Simulation summary

We ran r2SCAN on a self-trapped hole in Sr$_{6}$ZrO$_{8}$ [Fm-3m] and found that its E$_{trap}$ is 0.62 eV, its energy level above the valence band maximum is 1.67 eV and its structural distortion energy ΔE$_{dist}$ is 1.05 eV. We ran r2SCAN with HSE06 band edges on an O$_{i}$ center in delafossite silver aluminate [R-3m] (Δμ from equilibrium with the host's decomposition products) (remark: further charges may be stable) and found that its defect formation energy of the 0 charge state for E$_{F}$ at the valence band edge is 3.60 eV, its defect formation energy of the -1 charge state for E$_{F}$ at the valence band edge is 5.88 eV and its defect formation energy of the -2 charge state for E$_{F}$ at the valence band edge is 8.21 eV. We ran r2SCAN with HSE06 band edges on a V$_{Lu}$ center in M'-type lutetium tantalate (remark: further charges may be stable) and found that its emission FWHM at 300 K for electron capture in charge state -2 is 0.75 eV. We ran r2SCAN+rVV10 on LaCuSb2 [P4/nmm] and found that its shortest Cu–Sb distance is 2.65 Å, its NN Sb–Sb separation is 3.09 Å and its shortest La–Sb distance is 3.28 Å. We ran r2SCAN with HSE06 band edges on a P$_{Si}$ center in dibarium silicide [Pnma] (under the most favorable growth conditions for the defect) (remark: further charges may be stable) and found that its ΔH$_{f}$ (E$_{F}$ = E$_{VBM}$ + E$_{g}$/2) is -0.05 eV. When S on F's site in GaAlF6 [R-3] is calculated with r2SCAN with HSE06 band edges (remark: further charges may be stable), the unpaired-spin count for q = +3 is 0.00, the unpaired-spin count for q = +1 is 0.00, the unpaired-spin count for q = 0 is 1 and the unpaired-spin count for q = -1 is 0.00. We ran r2SCAN+rVV10 on the BaAgSb(0001) surface [P6$_{3}$/mmc] (terminated by a half-occupied layer of Ba, with AgSb beneath) (remark: The ionisation energy lies outside the usual range, so it may be wrong) and found that its Δz of surface Ba (positive away from the slab center) is -0.39 Å. When the Ag$_{5}$(PO$_{4}$)Se(100) surface [P4/nmm] (terminated by 2 Ag, with O beneath) is calculated with r2SCAN, the isotropic surface stress f (tensile positive) is 0.5 N/m. We ran r2SCAN+rVV10 on SrSnF4 [P4/nmm] and found that its energy above the convex hull is 15 meV per atom, its energy of cohesion is 4.85 eV atom⁻¹, its volumetric mass density is 5.10 g cm⁻³ and its formation enthalpy with spin-orbit coupling is -3.353 eV atom⁻¹. When the (111) surface of BaSrAuAs [F-43m] (ending in half a plane of Au over Sr, from the bulk band edges) is calculated with r2SCAN+rVV10, the electron affinity χ is 2.6 eV. We ran r2SCAN with HSE06 band edges on a Li$_{Ca}$ center in pectolite (NaCa$_{2}$Si$_{3}$O$_{8}$(OH)) (crystallographic site 2i, (x, y, z) = (0.36, 0.42, 0.15)) (remark: further charges may be stable) and found that its emission FWHM at 300 K for electron capture in charge state 0 is 0.84 eV. We ran r2SCAN with HSE06 band edges on Ho vacancy in HoAl3(BO3)4 [R32] (in the growth that favours it most) and found that its ΔH$_{f}$ (E$_{F}$ = E$_{VBM}$ + E$_{g}$/2) is 0.12 eV.